clean W(110) single-crystal surface, ordered monolayer of the phosphonic acid C2H7O3P (R-PO(OH)2 → RPO3H* + ½ H2, R = ethyl), 3.54 molecules/nm², 1 per cell / BEEF-vdW on rev-vdW-DF2 geometries (remark: this kind of calculation missed its lab check; such changes were mostly too negative) / change in work function on coating -2.00 eV
pristine (101) face of TiO2 in the anatase structure, ordered monolayer of the sulfonic acid C4H10O3S (R-SO3H → RSO3* + H*, R = butyl, H* on a surface anion), 2.58 molecules/nm², 1 per cell / rev-vdW-DF2 (remark: this kind of calculation missed its lab check; such changes were mostly too negative) / change in work function on coating (the step in the vacuum level, with no band bending) -0.19 eV
adsorbate-free monoclinic HfO2(-111) surface, ordered monolayer of the carboxylic acid C5H10O2 (R-COOH → RCOO* + H*, R = butyl, H* on a surface anion), 4.58 molecules/nm², 2 per cell / BEEF-vdW on rev-vdW-DF2 geometries (remark: this kind of calculation missed its lab check; such changes were mostly too negative) / change in work function on coating (the step in the vacuum level, with no band bending) -1.43 eV
clean Cu(100) single-crystal surface, ordered monolayer of the carboxylic acid C9H18O2 (R-COOH → RCOO* + ½ H2, R = octyl), 3.94 molecules/nm², 1 per cell / r2SCAN+rVV10 on rev-vdW-DF2 geometries (remark: this kind of calculation missed its lab check; such changes were mostly too negative) / change in work function on coating -0.92 eV
clean Au(111) single-crystal surface, ordered monolayer of the thiol C11H24S (R-SH → RS* + ½ H2, R = undecyl), 4.58 molecules/nm², 1 per cell / optB88-vdW on rev-vdW-DF2 geometries (remark: this kind of calculation missed its lab check; without the metal adatoms that real thiolates bind; such changes were mostly too negative; noisy by about 0.05 eV; without the herringbone reconstruction) / change in work function on coating -1.46 eV
alpha-phase Al2O3 with a clean exposed (0001) plane, ordered monolayer of the alcohol C4H10O (R-OH → RO* + H*, R = butyl, H* on a surface anion), 5.11 molecules/nm², 1 per cell / r2SCAN+rVV10 on rev-vdW-DF2 geometries (remark: this kind of calculation missed its lab check; such changes were mostly too negative) / change in work function on coating (the step in the vacuum level, with no band bending) 1.45 eV
clean Mo(110) single-crystal surface, ordered monolayer of the sulfonic acid C8H18O3S (R-SO3H → RSO3* + ½ H2, R = octyl), 4.09 molecules/nm², 2 per cell / rev-vdW-DF2 (remark: this kind of calculation missed its lab check; such changes were mostly too negative) / change in work function on coating -2.93 eV
bare Ru(0001), ordered monolayer of the carboxylic acid C12H24O3 (R-COOH → RCOO* + ½ H2, R = 11-hydroxyundecyl), 3.97 molecules per nm², 1 per cell / rev-vdW-DF2 (remark: this kind of calculation missed its lab check; such changes were mostly too negative) / change in work function on coating -2.68 eV
bare wurtzite ZnO(10-10), ordered monolayer of the phosphonic acid C12H27O3P (R-PO(OH)2 → RPO3H* + H*, R = dodecyl, H* on a surface anion), 2.98 molecules/nm², 1 per cell / rev-vdW-DF2 (remark: this kind of calculation missed its lab check; such changes were mostly too negative; protons moved, so the layer isn't quite the equation's product) / change in work function on coating (the step in the vacuum level, with no band bending) 0.18 eV
clean Ag(111) single-crystal surface, ordered monolayer of the carboxylic acid C9H18O2 (R-COOH → RCOO* + ½ H2, R = octyl), 5.56 molecules/nm², 2 per cell / rev-vdW-DF2 (remark: this kind of calculation missed its lab check; such changes were mostly too negative) / change in work function on coating -0.33 eV
clean Co(0001) single-crystal surface, ordered monolayer of the thiol C4H10S (R-SH → RS* + ½ H2, R = butyl), 5.44 molecules/nm², 2 per cell / optB88-vdW on rev-vdW-DF2 geometries (remark: this kind of calculation missed its lab check; such changes were mostly too negative; noisy by about 0.05 eV) / change in work function on coating -1.59 eV
adsorbate-free Cu2O(111), ordered monolayer of the amine C4H11N (R-NH2 → RNH2*, R = butyl), 4.84 molecules/nm², 3 per cell / BEEF-vdW on rev-vdW-DF2 geometries (remark: this kind of calculation missed its lab check; such changes were mostly too negative; a non-stoichiometric surface may be more stable; not every molecule is bonded to the surface; includes a rearrangement of the surface) / change in work function on coating (the step in the vacuum level, with no band bending) -2.45 eV
hydroxylated α-quartz SiO2(0001) (9.7 geminal silanols/nm²), ordered monolayer of the aminosilane C22H49NSi (O-H* + R-SiMe2(NMe2) → O-SiMe2R* + HNMe2, R = octadecyl), 1.95 molecules/nm², 2 per cell / optB88-vdW on rev-vdW-DF2 geometries (remark: this kind of calculation missed its lab check; such changes were mostly too negative) / change in work function on coating (the step in the vacuum level, with no band bending) -0.90 eV
bare TiN(100), ordered monolayer of the carboxylic acid C3H6O2 (R-COOH → RCOO* + ½ H2, R = ethyl), 4.48 molecules per nm², 2 per cell / optB88-vdW on rev-vdW-DF2 geometries (remark: this kind of calculation missed its lab check; such changes were mostly too negative; noisy by about 0.05 eV) / change in work function on coating 0.15 eV
clean Ir(111) single-crystal surface, ordered monolayer of the thiol C18H38S (R-SH → RS* + ½ H2, R = octadecyl), 4.49 molecules/nm², 2 per cell / rev-vdW-DF2 (remark: this kind of calculation missed its lab check; such changes were mostly too negative) / change in work function on coating -2.12 eV
H-passivated Si(100)-2×1 surface with H–Si–Si–H dimers, ordered monolayer of the alkene C8H3F5 (Si-H* + R-CH=CH2 → Si-CH2CH2R*, R = pentafluorophenyl), 3.38 molecules/nm², 2 per cell / BEEF-vdW on rev-vdW-DF2 geometries (remark: this kind of calculation missed its lab check; such changes were mostly too negative) / change in work function on coating (the step in the vacuum level, with no band bending) 0.89 eV
bare Ta(110), ordered monolayer of the phosphonic acid C6H7O3P (R-PO(OH)2 → RPO3H* + ½ H2, R = phenyl), 3.72 molecules per nm², 2 per cell / optB88-vdW on rev-vdW-DF2 geometries (remark: this kind of calculation missed its lab check; such changes were mostly too negative; noisy by about 0.05 eV) / change in work function on coating -2.60 eV
H-passivated Ge(100)-2×1 surface with H–Ge–Ge–H dimers, ordered monolayer of the alkene C20H40 (Ge-H* + R-CH=CH2 → Ge-CH2CH2R*, R = octadecyl), 3.13 molecules/nm², 1 per cell / r2SCAN+rVV10 on rev-vdW-DF2 geometries (remark: this kind of calculation missed its lab check; such changes were mostly too negative) / change in work function on coating (the step in the vacuum level, with no band bending) -0.67 eV
clean Ni(111) single-crystal surface, ordered monolayer of the thiol C4H10S (R-SH → RS* + ½ H2, R = butyl), 4.81 molecules/nm², 1 per cell / optB88-vdW on rev-vdW-DF2 geometries (remark: this kind of calculation missed its lab check; such changes were mostly too negative; noisy by about 0.05 eV) / change in work function on coating -1.62 eV